formula; symmetry; case; method; remark; result
MoOI3 on the (110) surface of molybdenum; -; -; optB88-vdW//rev-vdW-DF2; "the same calculation in rev-vdW-DF2 missed its lab check on binding energies; some starts fell apart, so it may be short-lived"; "harmonic free energy of adsorption at 10 Pa (200 °C) -5.24 eV; harmonic free energy of adsorption at 10 Pa (300 °C) -4.93 eV; harmonic free energy of adsorption at 10 Pa (400 °C) -4.62 eV"
S at the Σ7 (21-30)[0001] symmetric tilt grain boundary in hcp Ru; -; substituting for Ru, 3.28 solute atoms per nm²; r2SCAN; the solute changed the boundary's structure; "shortest S-Ru distance 2.17 Å; Bader charge of the S solute -0.60 e; expansion normal to the boundary, relative to the clean one -0.13 Å"
ZrPbO3; Pbam, no. 55; yttrium substituting for lead (Y_Pb), Wyckoff letter h, multiplicity 4, 8-fold coordinated by O, mean bond length 2.73 Å; r2SCAN; -; "Bader charge of the Y atom (defect charge +1) 2.27 e; Bader charge of the Y atom (defect charge -1) 2.25 e"
O at an interstitial site in amorphous InGaZnO4 formed by cooling at 3 K/ps; -; peroxide-type site, coordination in charge state 0: O_a (Ga 1.92 Å, In 2.22 Å), O_b (Ga 1.94 Å, In 2.14 Å); HISS; "a learned potential made the glass; not checked against measurements, and a related check on crystals missed; one site in one model"; "transition level below conduction band (0/-2) 1.03 eV; transition level above valence band (0/-2) 2.46 eV"
an isolated pair of neutral Sr atoms; -; lowest electronic state found, classical scattering by the repulsive part of the potential, by centre-of-mass energy; scalar-relativistic r2SCAN; not checked against measurements; "momentum-transfer cross section (at 100 eV) 5.28 Å²; momentum-transfer cross section (at 300 eV) 3.13 Å²; momentum-transfer cross section (at 1000 eV) 1.60 Å²; momentum-transfer cross section (at 3000 eV) 0.831 Å²"
reaction AlH3(PH3)(g) + e⁻ → AlH2(PH3)⁺(g) + H(g) + 2e⁻; -; -; ωB97M-V//ωB97X-D3(BJ); not checked against measurements; thermochemical threshold energy at 0 K 9.46 eV
amorphous TiO2 with 4.1 OH per 100 Å² of surface; -; "MoCl5 adsorbed on a full inhibitor layer of 3-hexyne (bound by hexyne + H* → C6H11*; 2.7 per nm²), less one molecule per cell,, in-plane cell area 1.46 nm², pressure of the gas 10 Pa"; transition-state theory on HSE06-D3(BJ)//r2SCAN+rVV10; "not checked against measurements; one patch of a glass that a learned potential made; with estimated vibrations"; log10 of the equilibrium fractional coverage by the intact molecule, ignoring reactions (400 °C) -2.2
third transition state for Ge–O bond cleavage in GeCl3-OGeH3 (GeO2 cluster model) by H3PO4 in water; -; "3 further explicit waters, etchant at 1 mol/L, associative path; at this point: Ge-O breaks"; ωB97M-V/SMD//B3LYP-D4; -; "Ge-O Wiberg bond order (bond to the leaving group) 0.11; intrinsic atomic orbital charge on the central Ge 1.25 e; intrinsic atomic orbital charge on the leaving O -0.81 e"
bixbyite In2O3; -; hydrogen–vacancy defect pair (H_i–V_O), total magnetic moment 1 μB for q = +2 and 0 μB for q = +1, metastable configuration at q = +1; r2SCAN; "one charge is never the lowest (negative U); the pair isn't bound at some charges"; "mass-weighted displacement ΔQ between the charge states (+2/+1) 2.42 amu^½ Å; largest displacement of an atom between the charge states (+2/+1) 0.12 Å"
gaseous HfOBr; -; name: bromooxohafnium; binary-encounter-Bethe (BEB) theory on Hartree-Fock orbitals with an ωB97M-V threshold; "not checked against measurements; Hartree-Fock's electronic state may differ from DFT's"; "total electron-impact ionization cross section at 8 eV 0.0578 Å²; total electron-impact ionization cross section at 10 eV 0.443 Å²; total electron-impact ionization cross section at 12 eV 0.868 Å²; total electron-impact ionization cross section at 15 eV 2.42 Å²; total electron-impact ionization cross section at 20 eV 4.84 Å²; total electron-impact ionization cross section at 30 eV 7.55 Å²"
β-Si3N4(0001) functionalized with NH2 at 6.0/nm² and NH at 6.0/nm²; -; band of the scissor of NH2 bonded to Si (3 modes per cell) at the reacting site before the step N-H* + Hf(OMe)4 → N-Hf(OMe)3* + MeOH, lateral cell size 1.5 nm²; PBEsol; "not checked against measurements; rough, from few k-points"; infrared intensity (per cell, summed over both in-plane directions) 27 km/mol
AlRu; Pm-3m, no. 221; [001] step on the (110) surface, single-height step on vicinal (430) with 14.7 Å wide terraces, no reconstruction, PBEsol lowest-energy edge at midpoint chemical potentials, minimum coordination number 8 at Al, 0.5 extra Al atoms per repeat unit with respect to the bulk and terraces; PBEsol; such dipoles came out smaller than the few measured ones; step dipole moment per period (positive if it lowers the work function) 0.209 D
Zr adatom on Al-terminated L12 Al3Zr(110); -; unreconstructed surface, lowest-energy termination; RPBE + transition-state theory with r2SCAN vibrations; the same calculation in r2SCAN missed its lab check on pure metals' adatoms; "log10 of the defect's own diffusion coefficient in cm²/s at 300 °C (along [001]) -10.8; log10 of the surface mass-transport diffusivity δD in cm³/s at 100 °C (along [001], stoichiometric crystal) -35.7; log10 of the surface mass-transport diffusivity δD in cm³/s at 300 °C (along [001], stoichiometric crystal) -26.4; log10 of the surface mass-transport diffusivity δD in cm³/s at 400 °C (along [001], stoichiometric crystal) -23.9"
WSi2; I4/mmm; randomly placed interstitial N atoms, 12.2 per 100 lattice sites, atoms at rest, averaged over directions; LDA + Kubo-Greenwood on PBEsol geometries; "not checked against measurements; the true value may be far higher, owing to localization; the host has few or slow carriers, so it may be off severalfold; a cell changed shape, which a film might not allow"; "residual resistivity 504 μΩ cm; residual resistivity per defect concentration 41 μΩ cm per % of sites"
the reaction cyclo[C(CH2)CHCHCHCH]* → cyclo[C(CH)CHCHCHCH]* + H* on Ni-terminated δ-Ni2Si(100) (axes b < a < c); -; -; r2SCAN+rVV10//rev-vdW-DF2; not checked against measurements; reaction energy (each species adsorbed separately) 0.58 eV
H-covered Ge(111) with one adatom bound to each topmost Ge; -; etch step (*Ge)3GeH + H2O(g) + H2O(g) → (*Ge)2GeH(OH) + *GeH + H2O(g) (H2O breaking the Ge-Ge back bond, with a second H2O as the proton's relay), periodic slab with a lateral area of 1.25 nm²; rev-vdW-DF2//r2SCAN+rVV10; r2SCAN+rVV10 missed its lab check on barriers; "activation barrier (from the adsorbed state) 2.43 eV; transition-state energy (relative to the separated reactants) 1.95 eV; reverse barrier (from the adsorbed products) 1.28 eV; overall barrier (largest rise from any state to a later one, desorption included) 2.43 eV"
amorphous In-Ga-Zn-O (In:Ga:Zn = 5:1:3); -; "In atom (bonded to 5 O; to 6 O without the defect; 2.66 Å from the defect) at an O vacancy (charge 0; the missing O was bonded to 3 In and 1 Zn; nearest metals In at 1.7 Å, In at 1.8 Å, In at 2.7 Å, Zn at 2.7 Å and In at 3.6 Å)"; r2SCAN; "not checked against measurements; a learned potential made the glass; with the core hole its sign may differ"; "initial-state In 1s binding-energy shift (relative to its element's mean in the defect-free film) -0.19 eV; initial-state In 1s binding-energy shift (relative to the same atom without the defect) 0.21 eV"
HfSi; Pnma, no. 62; hafnium–silicon divacancy; RPBE; not checked against measurements; binding energy (positive if they attract) (Si vacancy and Hf vacancy) 0.56 eV
zincblende Ge0.5Si0.5; -; nickel substituting for germanium (Ni_Ge), ordered model, charge q = 0, n_def = 1×10²⁰ cm⁻³; PBEsol (partly with r2SCAN force constants) + T-matrix and Boltzmann transport; "the same calculation in r2SCAN missed its lab check; rough, as its electronic state depends on the k-points; the real, disordered material conducts heat much less well; the force constants are rough"; "lattice thermal conductivity at 200 K 32.6 W/(m K); lattice thermal conductivity at 400 K 21.7 W/(m K); lattice thermal conductivity at 600 K 17.0 W/(m K)"
the reaction SiCl2N(C(CH3)(NCH(CH3)2))(CH(CH3)2)* → SiClN(C(CH3)(NCH(CH3)2))(CH(CH3)2)* + Cl* on Ni/Si-terminated NiSi(111); -; -; harmonic transition-state theory on rev-vdW-DF2; "this method missed its lab check on barriers; the surface itself rearranges; the barrier may be too low, as DFT didn't follow the whole path"; log10 of the backward rate constant in s⁻¹ (300 °C, per site at unit coverages) 3.4
acid–base equilibrium [Ni(C2H7NO)(H2O)4]²⁺ ⇌ H⁺ + [Ni(C2H6NO)(H2O)4]⁺ in aqueous medium; -; ligand, in any protonation state: ethanolamine; ωB97M-V/SMD//B3LYP-D4 with no outer waters and a literature proton hydration energy; "this method missed its lab check; the method's mean absolute error on like measurements is 4.1 log units"; "pKa at 25 °C 9.7; standard Gibbs energy of reaction at 25 °C 55.6 kJ/mol"
SnO2 (P42/mnm) with Ti on 6.25% of the Sn sites (1.7×10²¹ cm⁻³); -; periodic array of neutral dopants, at the undoped r2SCAN lattice, no spin-orbit coupling; r2SCAN; not checked against measurements; number of free carriers per dopant in the host's bands 0.00
amorphous Al2O3 with 7.2 OH per 100 Å² of surface; -; "reaction O-[C3H9Si]* + Ru(EtCp)2 → O-Ru(EtCp)* + [C3H9Si]EtCp (Ru(EtCp)2 = bis(ethylcyclopentadienyl)ruthenium) at a full inhibitor layer of (dimethylamino)trimethylsilane (bound by SiMe3(NMe2) + H* → SiC3H9* + C2H7N; 2.7 per nm²), lateral cell area: 1.11 nm²"; rev-vdW-DF2//r2SCAN+rVV10; "not checked against measurements; one patch of a glass that a learned potential made; the slab has a lower form"; "reaction energy (from the separated reactants to the adsorbed products) 3.31 eV; reaction energy (from the separated reactants to the separated products) 3.65 eV"
polar orthorhombic HfO2 (space group 29) with cation-site Be at 3.12% and compensating O vacancies on 1.56% of the O sublattice; -; (111) layer strained biaxially by +2%, random alloy modelled by a single Hf31BeO63 SQS, no domain walls, long axis as 1 and polarization direction as 3, fluorite taken as the nonpolar reference; r2SCAN+rVV10; not checked against measurements; "piezoelectric constant e33 -1.74 C/m²; piezoelectric constant e31 -2.36 C/m²; piezoelectric constant e32 -1.63 C/m²; piezoelectric constant e15 -0.24 C/m²; piezoelectric constant e24 0.58 C/m²"